We ran r2SCAN+rVV10 on GeSb2Se4 (space group R-3m) (external pressure of 1 GPa) and found that its lattice constant a is 3.989 Å, its length of lattice vector c is 38.21 Å, its calculated density is 5.981 g/cc, its avg. NN distance rNN is 2.783 Å, its smallest first-neighbour distance of selenium is 2.776 Å and its longest Se–neighbour distance in the first coordination sphere is 2.982 Å.
When CrGeS2 (space group R-3m) is calculated with DFT (PBEsol) (remark: not the ground state), the density of electronic states g(E) within roughly 0.2 eV on either side of the Fermi level is 0.613 states/eV per atom, the ⟨vF⟩ is 3.383 10⁵ m/s, the degree of spin polarisation around EF is 73.65 %, the isotropic shear modulus μ (Hill approximation) is 19.39 GPa, the E_Hill is 53.03 GPa and the c11 is 87.04 GPa.
We ran DFT (PBEsol) on Ba3In2O6 (space group I4/mmm) (strained +1.5% in shear between [110] and [001]) and found that its minimum optical phonon frequency ω_min at the Γ point (imaginary modes negative) is 55.79 cm-1.
We ran r2SCAN meta-GGA on BaPb3Se4 (space group Cmmm) and found that its ΔEf is -1.09 eV atom⁻¹.
We ran TASK on zinc-blende CdTe (space group F-43m) (+1.6% uniaxial strain along [110], other dimensions held) and found that its calculated energy band gap is 1.82 eV. In the lab, unstrained CdTe (cubic, F-43m) shows a band gap of 1.45 eV.
We ran PET-OMat-S (machine-learned potential) on BaSrZnSb2 (space group Cmc2_1) and found that its isotropic shear modulus μ (Hill approximation) is 17.57 GPa, its E_Hill is 44.44 GPa, its Voigt-Reuss-Hill Poisson ratio ν_VRH is 0.265, its speed of sound (longitudinal, polycrystalline) is 3.282 km/s, its isotropic aggregate VS is 1.856 km/s and its Debye characteristic temperature from elastic data is 188.3 K.
When Nb3Co2Mg3 (space group P-62m) is calculated with DFT (PBEsol), the bulk modulus B is 130 GPa.
We ran DFT (PBEsol) on NbPt2Zn3 (space group P4/mmm) and found that its minimum optical phonon frequency ω_min at the Γ point (imaginary modes negative) is 70.71 cm-1, its phonon-limited in-plane resistivity ρab at 300 K is 10.28 μΩ·cm, its ρph(300 K) along c is 13.21 μΩ·cm, its total EPC strength λ is 0.233 and its mean free path of electrons at 300 K is 15.96 nm.
When K4Na2PSb (space group P-6m2) is calculated with PET-OMat-S (machine-learned potential), the minimum optical phonon frequency ω_min at the Γ point (imaginary modes negative) is 52.22 cm-1.
When Se (space group Cmme) is calculated with BEEF-vdW, the minimum optical phonon frequency ω_min at the Γ point (imaginary modes negative) is 28.34 cm-1.
When Zn2PBr (space group I-42d) (-1.5% uniaxial strain along [001], other dimensions held) is calculated with DFT (PBEsol), the minimum optical phonon frequency ω_min at the Γ point (imaginary modes negative) is 47.27 cm-1, the mean electronic dielectric constant ε∞ is 6.748, the directionally averaged long-wavelength refractive index is 2.598 and the birefringence n∥ − n⊥ relative to the optic axis is 0.030.
We ran rVV10 on Ca2TeI2 (space group R-3m) and found that its c13 is 12.68 GPa, its c33 is 30.27 GPa, its c44 is 9.51 GPa and its Voigt-Reuss-Hill Poisson ratio ν_VRH is 0.270.